DFT results

* In2YLaO6 [Pmn2_1]: DFT-r2SCAN me* 0.42 mₑ
* Ca3SrTe4 [Cmmm]: vdW-DF-cx formation energy per atom -1.72 eV/atom
* GeTe [Cmc21]: HSEsol theoretical energy band gap 0.00 eV; vs measured: GeTe (amorphous): optical gap = 0.7 eV (amorphous)
* SnPb7Te8 [Fm-3m]: r²SCAN0 theoretical energy band gap 1.50 eV